Simulation summary

Task: estimate the HSE result for Mo<sub>Mg</sub> in tetragonal magnesium difluoride (μ<sub>i</sub> = μ<sub>i</sub>(pure element) for every species) (remark: a hybrid suits this metal reservoir poorly; not checked against measurements).
Answer: defect formation energy at mid-gap 4.44 eV, q minimizing the formation energy E<sub>f</sub>(q) at E<sub>F</sub> = E<sub>g</sub>/2 above the VBM 1 e, E<sub>f</sub>(q = +3, E<sub>F</sub> = E<sub>VBM</sub>) -3.61 eV, E<sub>f</sub>(q = +2, E<sub>F</sub> = E<sub>VBM</sub>) -2.98 eV, E<sub>f</sub>(q = +1, E<sub>F</sub> = E<sub>VBM</sub>) -0.30 eV and E<sub>f</sub>(q = 0, E<sub>F</sub> = E<sub>VBM</sub>) 6.83 eV

Q: What does dielectric-dependent range-separated hybrid r2SCAN give for S_ad on free-standing ML phosphorene?
A: The stable defect charge q (E<sub>F</sub> = midgap) is 0.00 e and the q of the only stable charge state is 0.00 e.

Task: estimate the r²SCAN result for S substituting for Si at the coincidence interface of tetragonal MoSi2(110) with N-terminated wurtzite AlN(000-1) (areal solute density 1/0.71 nm⁻², commensurate 4:9 surface cells, θ = 0.1°, ε(AlN) = -2.8%, -3.1%) (remark: this method missed its lab check; an idealized interface, with no sites tried inside the AlN; the conductor would break within itself first; the fracture surfaces are metastable).
Answer: change in Griffith work of interfacial separation per solute atom (Rice-Wang, negative if embrittling), solute on the MoSi<sub>2</sub> fracture surface -2.31 eV and ΔW<sub>sep</sub> (solute on the MoSi<sub>2</sub> fracture surface) -0.52 J/m2

Task: estimate the PBE0-D3(BJ)//ωB97X-D3(BJ) result for the gas-phase abstraction Pt(CH3)2(cod) + OH → Pt(CH2)(CH3)(cod) + H2O (cod: 1,5-cyclooctadiene) (remark: the same calculation in ωB97M-V missed its lab check on transition metals' reaction enthalpies).
Answer: molar reaction enthalpy Δ<sub>r</sub>H at T = 298 K -87.7 kJ/mol

Task: estimate the r2SCAN-D4//ωB97X-D3(BJ) result for the gas-phase dissociation ZnMe(hmds) → Zn(hmds) + CH3 (hmds: bis(trimethylsilyl)amido) (remark: not checked against measurements).
Answer: bond dissociation energy (BDE) at 0 K 3.07 eV

Task: estimate the r2SCAN-D4//PBE0-D3(BJ) result for the gas-phase reaction SnHEt3 → SnHEt2 + Et.
Answer: ΔH<sub>diss</sub>(298 K) of the bond 238.8 kJ/mol

Q: What does rev-vdW-DF2//r2SCAN+rVV10 give for the reaction Mo(NtBu)2(NMe2)2 → Mo(NtBu)2(NMe2)* + NMe2* (Mo(NtBu)2(NMe2)2 = bis(tert-butylimido)bis(dimethylamido)molybdenum) at a full inhibitor layer of pyridine (bound by pyridine → C5H4N* + ½ H2; 4.7 per nm²), less one molecule per cell, on bare W(110) slab (A = 1.48 nm² per cell) (remark: not checked against measurements)?
A: The final-state energy with products adsorbed, relative to reactants at infinite separation is 0.95 eV.

Q: What does LAK on r2SCAN geometries give for an In atom (bonded to 5 O; 3.87 Å from the defect) at an O vacancy (charge 0; the missing O was bonded to 2 In and 2 Ga; nearest metals In at 2.1 Å, In at 2.1 Å, Ga at 2.1 Å, Ga at 2.4 Å and In at 3.5 Å) in amorphous InGaZnO_x (In/Ga/Zn molar ratio 3/2/1) (remark: such values missed their lab check, which had only other elements; a learned potential made the glass)?
A: The ¹¹⁵In NQCC (C_Q) is 279 MHz.

Task: estimate the HSE06 ΔSCF on r2SCAN+rVV10 geometries result for a C atom (in C7H6O; bonded to 3 C) of reacted benzaldehyde (inserted into a surface Si-O bond) on SiO<sub>2</sub> (amorphous, dried, strained and exposed Si, free OH: 1.4/nm²) (surface coverage 0.69 nm⁻²) (remark: its lab check passed, but had no case like this; one small patch, and a learned potential made the glass; the surface is metastable, as it has a lower form; other products may be lower).
Answer: C 1s core-level binding energy (CLBE, from the surface's pre-adsorption vacuum level, aligned to one measured peak) 289.99 eV

Q: What does GGA-PBEsol give for wurtzite-structure AlN with 33.3% of its cation sites occupied by Lu ((0001) thin film, in-plane biaxial strain +1%, one Al<sub>32</sub>Lu<sub>16</sub>N<sub>48</sub> quasirandom supercell, homogeneous ferroelectric switching along the path through the planar h-BN-like configuration) (remark: the same calculation in r2SCAN+rVV10 missed its lab check; real films switch at far lower fields)?
A: The intrinsic coercive field for forward switching, from the steepest slope of the energy path is 20.9 MV/cm and the intrinsic E<sub>c</sub> from the steepest slope of the path (backward) is 20.8 MV/cm.

Task: estimate the r2SCAN on r2SCAN+rVV10 geometries result for a surface Ru atom (bonded to 2 H and 9 Ru, and to C of the adsorbate; 0.2 Å above the adsorbate-free surface's top heavy atom) beside reacted hexafluorobutadiene (turned into C4HF6 (with H from the slab, on Ru)) on ruthenium (0001) bearing a complete H adlayer in the fcc positions (surface coverage 0.99 nm⁻²) (remark: other products may be lower).
Answer: Q<sub>Bader</sub> of Ru (ground state) 0.23 e and final-state Bader charge of Ru, including the core-hole charge -0.10 e

Task: estimate the r²SCAN result for an O atom (bonded to 1 In, 1 Ga and 2 Zn; 2.90 Å from the defect) at an O vacancy holding one H (charge -1; as H on metal; the missing O was bonded to 1 Ga and 2 Zn; nearest metals Ga at 1.8 Å, Zn at 2.0 Å, Zn at 2.6 Å, Zn at 3.2 Å and Zn at 3.7 Å) in amorphous InGaZnO_x (In/Ga/Zn molar ratio 1/1/2) (remark: such values missed their lab check; a learned potential made the glass; it may ionize in a larger cell; metals trap two of the electrons, and in HSE06 such forms are almost never as stable as charge +1; includes a lasting rearrangement of the glass).
Answer: nuclear quadrupole coupling constant C_Q of ¹⁷O 2.33 MHz and asymmetry parameter of the nuclear quadrupole interaction 0.56

Task: estimate the HSE result for Zn<sub>Si</sub> in disilicon dinitride oxide (Cmc2<sub>1</sub>) (charge +1, spin 3/2, about C1 symmetry, nucleus: Zn with 1 O at 1.81 Å and 3 N at 1.92 to 1.97 Å, part of the defect, 1.97 Å from the atom with the most spin) (remark: not fully relaxed; the isotropic part lacks core polarization).
Answer: smallest-magnitude principal value of the ⁶⁷Zn hyperfine tensor -16.1 MHz, principal component of A(⁶⁷Zn) with the second-largest absolute value -20.2 MHz and ⁶⁷Zn principal hyperfine coupling constant (largest in magnitude) -21.9 MHz

Q: What does optB86b-vdW on r2SCAN geometries give for Co on Ti's site in TiTaN2 (I41/amd) (an ordered alloy) (remark: not checked against measurements)?
A: The Co impurity formation energy, referenced to bulk Co and bulk Ti is 3.95 eV.

Q: What does DD-PBE0 on HSE06 geometries give for Cr<sub>In</sub> in bixbyite diindium trioxide (Ia-3) (charge 0, spin 3/2, on the In site with 6 O at a mean 2.18 Å, about S6 symmetry, nucleus: In with 6 O at 2.13 to 2.23 Å, 3.31 Å from the atom with the most spin, mean of 6 alike) (remark: the isotropic part lacks core polarization)?
A: The ¹¹⁵In isotropic hyperfine constant is 38.3 MHz and the b(¹¹⁵In) (A∥ = a + 2b) is 1.08 MHz.

Q: What does r2SCAN on HSE06 geometries give for H<sub>i</sub> in 4H-carborundum (4H polytype, charge 0, spin 1/2, about C3v symmetry, nucleus: C with 4 Si at 1.88 to 1.91 Å and 1 H at 2.09 Å, 2.09 Å from the atom with the most spin, mean of 3 alike) (remark: this charge is never the stable one; in a test radical the isotropic part was over 25% off the all-electron value)?
A: The isotropic HFCC for ¹³C is 24.5 MHz and the b(¹³C) (where A∥ = a + 2b) is 4.47 MHz.

Task: estimate the r²SCAN result for the C<sub>Si</sub>-In<sub>Si</sub> associate in diamond cubic elemental silicon (charge -1, C3v symmetry, local vibrational mode: the highest of 2, 2-fold degenerate).
Answer: mode kinetic energy fraction on the defect C 0.81, mode KE fraction on one Si at 1.95 Å from defect C (max. of 3 values) 0.06, fraction of the mode's kinetic energy on a Si atom 1.95 Å from the defect's C atom (2nd largest fraction among 3 such atoms) 0.06 and kinetic energy fraction of the mode localised on the 3rd largest contributor of the 3 Si neighbours at 1.95 Å from the defect C 0.06

Q: What does transition-state theory on r2SCAN+rVV10 give for Mo(C6H6)2 adsorbed on bare Pt(111) slab (supercell area 1.07 nm², p<sub>gas</sub> = 10 Pa) (remark: crowded by its periodic images; its electronic state is in doubt; the adsorbed molecule has a nearly broken bond)?
A: The base-10 logarithm of the equilibrium fractional coverage of the intact adsorbate at 250 °C, without reactions is 0.0.

Task: estimate the r2SCAN-D4/SMD//B3LYP-D4 with no outer waters result for the aqueous conversion of [CeF(H2O)7]³⁺ (square antiprismatic, singlet) to [CeF(H2O)8]³⁺ (tricapped trigonal prismatic, singlet) (balanced by liquid water) (remark: not checked against measurements).
Answer: standard Gibbs energy change at 25 °C 0.2 kJ/mol

Q: What does rev-vdW-DF2 give for CH<sub>2</sub>OH* → CH<sub>2</sub>* + OH* on Rh(211) (remark: not checked against measurements)?
A: The energy of reaction with all species adsorbed separately is -0.62 eV.

Q: What does HSE give for Hf<sub>0.5</sub>Zr<sub>0.5</sub>O<sub>2</sub>, tetragonal, S.G. P42/nmc, cation sites 12.5% Gd and 12.5% Ta (zero stress, one Hf<sub>12</sub>Zr<sub>12</sub>Gd<sub>4</sub>Ta<sub>4</sub>O<sub>64</sub> special quasirandom structure (SQS)) (remark: not checked against measurements; the tetragonal cell is distorted, and is tetragonal only on average)?
A: The shortest cell edge in the pseudocubic setting is 5.113 Å, the pseudocubic lattice parameter b<sub>pc</sub>, with a<sub>pc</sub> ≤ b<sub>pc</sub> ≤ c<sub>pc</sub> is 5.124 Å and the longest pseudocubic lattice parameter is 5.208 Å.

Q: What does LAK on r2SCAN geometries give for an O atom (bonded to 2 Ga and 1 Zn; 3.65 Å from the defect) at an O vacancy holding two H (charge +2; as one H on metal and a hydroxyl; the missing O was bonded to 2 Ga and 1 Zn; nearest metals Ga at 1.7 Å, Ga at 1.9 Å, In at 4.0 Å, Ga at 4.0 Å and Zn at 4.2 Å) in low-density non-crystalline InGaZnO<sub>4</sub> (mass density 5.24 g/cm³) (remark: such values missed their lab check; a learned potential made the glass; the sign means little, as η is near 1)?
A: The nuclear quadrupole coupling constant C_Q of ¹⁷O is -3.99 MHz.

Task: estimate the PBE0-D3(BJ)/SMD//B3LYP-D4 with no outer waters result for the aqueous conversion of [Ga(C3H7NO2)(OH)(H2O)4]²⁺ (octahedral, singlet, ligand bound by 1 carboxyl O, protonated at amine N) to [Ga(C3H7NO2)(OH)(H2O)3]²⁺ (octahedral, singlet, ligand bound by 2 carboxyl O, protonated at amine N) (balanced by liquid water; ligand, in any protonation state: β-alaninate) (remark: not checked against measurements).
Answer: standard Gibbs energy change at 25 °C 5.7 kJ/mol

Task: estimate the RPBE//rev-vdW-DF2 result for the reaction MoCp(CO)(NO)* → MoCp(CO)* + NO* on Mo(111) (remark: the saddle has no imaginary mode on a rigid slab).
Answer: forward activation barrier from the adsorbed reactant 0.61 eV